First-principles data

RuPdZnGa (Pmmm) by GGA-PBEsol -> lowest zone-centre optic mode frequency (negative when imaginary) 107.1 cm^-1, e-ph coupling constant 0.155, electronic mean free path at T = 300 K 18.92 nm
lithium hexafluorosilicate (Li$_2$SiF$_6$) (P$\bar{3}$1m) by DD-RSH-CAM -> theoretical minimum direct energy gap 16.21 eV
KGaH$_2$ (Cmcm) by SG4 -> theoretical energy band gap 1.2 eV
MgZrZn (P4/nmm), +2.4% equibiaxial strain in (001) by optB88-vdW -> average DOS within approximately ±0.2 eV of the Fermi level 0.689 states/eV per atom
Th$_3$Se$_3$H$_3$IBr$_2$ (Cm) by r2SCAN+rVV10 -> theoretical minimum direct energy gap 3.137 eV
Cu$_2$HgPbSe$_2$Te$_2$ (Fmm2) by HSE06 hybrid DFT -> theoretical energy band gap 0.0 eV
TiCo$_5$ (P$\bar{6}$2m) by mBEEF (remark: doubtful) -> net magnetic moment μ 1.0 Bohr magnetons per atom
BeMg3Te4 (I-42m) by GGA-PBEsol -> static dielectric constant ε$_0$ 8
Ta2TiMoP4 (P3m1) by HSE06 hybrid DFT -> average DOS within approximately ±0.2 eV of the Fermi level 0.221 states/eV per atom
Hg$_4$ZnSe$_2$Te$_3$ (Imm2) by GGA-PBEsol -> lowest zone-centre optic mode frequency (negative when imaginary) 14.56 cm^-1
silver thiophosphate (Ag$_3$PS$_4$) (P$\bar{4}$3m) by GGA-PBEsol (remark: without LO-TO splitting) -> highest-frequency Γ mode without LO–TO splitting 463 cm^-1
Sr2ScAlO6 (Fm-3m) by GGA-PBEsol -> bulk resistivity at room temperature 39 μΩ·cm
CsHTe (P2$_1$/m) by r2SCAN meta-GGA -> mean radius of the first coordination shell around the tellurium site 1.667 Å
HfTiNbGe (P4mm) by MACE-MPA-0 (machine-learned potential) -> second-order elastic constant C$_{44}$ 62.31 GPa, VRH Poisson's ratio 0.337, longitudinal sound speed in the polycrystalline material 4.806 km s⁻¹, speed of sound (shear waves, polycrystal) 2.384 km s⁻¹, Debye temperature from elastic constants 304.9 K
ordered Hf$_{0.5}$Ti$_{0.5}$Ni$_3$ (P$\bar{6}$m2) by PET-OMat-S (machine-learned potential) -> V/N 12 Å^3/atom
ordered Hf$_{0.5}$Ti$_{0.5}$Ru (Fm$\bar{3}$m) by PBEsol+SOC -> average DOS within approximately ±0.2 eV of the Fermi level 0.221 states/eV per atom
Sc$_4$NbTe$_4$ (C2/m) by GGA-PBEsol -> theoretical energy band gap 0.0 eV
Zr2MoPd (Fm-3m) by PET-OMat-S (machine-learned potential) -> compression modulus 147 GPa
CoCuPd$_8$ (Cmmm) by GGA-PBEsol -> V/N 14 Å^3/atom
Co$_2$NiGe$_2$ (R3m), ε_[11$\bar{2}$0] = -0.8%, uniaxial by r2SCAN meta-GGA -> V/N 12 Å^3/atom
LuSc$_3$GaN$_5$ (R3m) by GGA-PBEsol (remark: doubtful: the gap is so narrow that the bands may be inverted) -> reciprocal of the direction-averaged inverse hole effective mass 0.564 m_0
CaFePtSi$_2$ (I$\bar{4}$m2) by GGA-PBEsol (remark: without LO-TO splitting) -> highest-frequency Γ mode without LO–TO splitting 422 cm^-1
PbTe2 (I4/mcm) by r2SCAN meta-GGA -> V/N 34 Å^3/atom
MgZnO2 (I41/amd), -1.5% biaxial strain in the (001) plane by GGA-PBEsol -> strain-induced change in total energy 4.279 meV/atom, average in-plane normal stress (+ tensile, − compressive) -4.431 GPa